Computed values

formula, method, remark, result
"cubic BeSe(110)/tetragonal SnO(001) junction, coincidence cell 2", r2SCAN+rVV10, -, work of separation 0.359 J/m²; shortest distance across 2.56 Å; interface dipole 0.938 eV
NiAl(110) on a BaO-ended cubic perovskite-structured BaZrO3(001) substrate, r2SCAN+rVV10, this method failed a lab check: a work of adhesion's change between two substrates, work of separation 0.860 J/m²; work of adhesion (at most twice the metal's surface energy) 0.864 J/m²; contact angle 125 degrees
fcc Cu(110)/orthorhombic Sr2Ta2O7(010) junction, r2SCAN+rVV10, this method failed a lab check: work of separation, work of separation 0.706 J/m²
cubic LaCd(110)/cubic Fe(110) junction, r2SCAN+rVV10, -, work of separation 2.99 J/m²; shortest distance across 2.44 Å; contact potential -1.73 eV